Simulation summary

transfer of the CH$_3$C(CH)CHC(CH$_2$)CH$_3$ ligand from adsorbed Ru(CH$_3$C(CH)CHC(CH$_2$)CH$_3$) to the Ru(0001) surface, giving Ru* and CH$_3$C(CH)CHC(CH$_2$)CH$_3$* was studied in rev-vdW-DF2, where its Ru–C distance in the transition state, breaking bond equals 3.18 Å, its transition-state imaginary-mode wavenumber with immobile slab atoms, sign dropped equals 40 1/cm, its net charge on the adsorbate at the saddle point (Bader partitioning) equals -0.79 e and its ZPE(TS) − ZPE(reactant state) equals -0.01 eV.